Simulation summary

| compound | symmetry | system | method | remark | electron affinity [eV] | lab value |
|---|---|---|---|---|---|---|
| orthorhombic Mg₂ZnS₂Se | Cmc2₁, no. 36 | (110) face, 12.0 Å slab | SCAN+rVV10 | - | 3.2 | - |
| MgCdZn₃Te₅ | - | (010)-cut slab, film thickness ~9 Å, plane indexed on the ordered lattice, Se replacing the outermost Te atoms | DFT-r2SCAN | - | 3.6 | - |
| Ag2AuVS4 | I-42m | (100) surface, 5.5 Å film | DFT-r2SCAN | - | 5.0 | - |
| rhombohedral InAl₃N₄ | R3m, no. 160 | (112̄0) face, 4.8 Å slab | DFT-HSE06 | - | 3.6 | - |
| ullmannite-type IrSbSe | P2₁3, no. 198 | (001) face, 12.4 Å slab | HSE12 | - | 4.3 | - |
| rhombohedral Hg₂Zn₃Te₅ | R3m, no. 160 | (112̄0) face, 6.6 Å slab | DFT-HSE06 | - | 3.6 | - |
| monoclinic In₂Se (indium(I) selenide) | C2/m, no. 12 | (100) face, 9.1 Å slab | DFT-HSE06 | doubtful | 3.9 | - |
| m-hafnia | - | (100) face, 10.0 Å slab | DFT (LDA) | - | 4.0 | HfO2 (phase not stated): electron affinity = 2.5 eV |
| YScSb₂ | - | (001)-cut slab, ~8 Å thick ({110} of the parent cubic lattice), outermost Sb replaced by As | DFT-r2SCAN | - | 3.4 | - |
| monoclinic Sr₂SnI₆ | C2/m, no. 12 | 2D sheet, 1L nanosheet | HISS+SOC | - | 3.5 | - |
| tetragonal BaLaFeO₄ | I4mm, no. 107 | (100) face, 5.6 Å slab | HISS | doubtful: this k-mesh is coarse for a metal | 1.9 | - |
| ZrBrCl | R3m | sheet, 3 layers | rVV10 | doubtful | 4.1 | - |
| monoclinic Sc₂Te₃ (scandium(III) telluride) | P2₁/m, no. 11 | (010) face, 8.1 Å slab | HSE12s | - | 4.2 | - |
| triclinic NbSe₂IBr | P1̄, no. 2 | 2D sheet, 4 monolayers | rVV10 | - | 4.4 | - |
| MgHg4Se5 | I-4m2 | (100) surface, 6.5 Å film | DFT-PBEsol | - | 4.6 | - |
| tetragonal Rb₂UO₄ (rubidium uranate) | I4/mmm, no. 139 | (100) face, 8.7 Å slab | DFT-r2SCAN | - | 2.2 | - |
| Ba2TiS3Se | Immm | (010) surface, 7.3 Å film | DFT-HSE06 | - | 3.9 | - |
| monoclinic Ge₅Si | P2₁/m, no. 11 | (010) face, hydrogen-terminated film, 4.0 Å thick | DFT-r2SCAN | - | 2.8 | - |
| N₂S₃Cl₂ (thiodithiazyl dichloride) | - | arsenic dopant on a sulfur site (site 3 of 3) in a sheet, on 1 of 15 sublattice sites | DFT (LDA) | doubtful | 4.8 | - |
| rhombohedral RbCaCl₃ (rubidium calcium chloride) | R3c, no. 161 | (112̄0) face, 3.8 Å slab | BEEF-vdW | - | 2.9 | - |
| orthorhombic BaZrF₆ (barium hexafluorozirconate) | Cmme, no. 67 | (110) face, 9.5 Å slab | DFT-r2SCAN | - | 1.9 | - |
| CsLiCdO2 | P-1 | (010) surface, 22.5 Å film | DFT-HSE06 | - | 1.7 | - |
| monoclinic Pt₃Sn₂SeS₉ | Cm, no. 8 | 2D sheet, 1L nanosheet | HSE06+D3(BJ) | doubtful | 4.6 | - |
| tetragonal Ga₂SiSe | I4̄2d, no. 122 | (110) face, 6.0 Å slab | DFT (LDA) | - | 5.0 | - |